Computed values

When Sc$_{2}$NiGa$_{3}$ [#8] is calculated with DFT (r2SCAN), the elastic constant (C44) is 63.7 GPa, the elastic constant (C55) is 60.2 GPa, the elastic constant (C66) is 67.0 GPa, the elastic constant (C15) is 4.8 GPa, the elastic constant (C25) is 16.0 GPa and the elastic constant (C35) is 12.3 GPa.
When Pt$_{2}$RhIn [#119] is calculated with DFT (r2SCAN), the unscreened plasma energy of free electrons is 4.78 eV, the least unscreened plasma energy over polarisations is 4.44 eV, the lowest plasmon is 20.72 eV, the plasmonic quality −ε1/ε2 at 633 nm is 0.04, the sunlight absorbed by an opaque piece is 37 % and the daylight through a 10 nm film is 16 %.